formula & space group & functional & result & observed \\
\hline
monoclinic K$_2$CaUTe$_4$ & P2/m & r2SCAN+rVV10 shifted to the HSE06 gap & n$_∞$ 2.35; ε$_{inf}$ 5.53; refractive index n (λ = 589 nm) 2.59; birefringence in the long-wavelength limit 0.181; birefringence at 589 nm 0.326; direct absorption onset at α = 1 μm⁻¹ 2.18 eV & - \\
6H-barium titanate & - & r2SCAN shifted to the HSE06 gap & n$_∞$ 2.22; ε$_{inf}$ 4.94; refractive index n (λ = 589 nm) 2.31; birefringence in the long-wavelength limit 0.027; birefringence at 589 nm 0.031; ν$_d$ 19 & refractive index 2.2 (hexagonal, mean index); BaTiO3 (P4mm): electronic permittivity 5.4; BaTiO3 (phase not stated): size of the birefringence 0.061 (single crystal, at 546 nm, melt-grown, ferroelectric phase) \\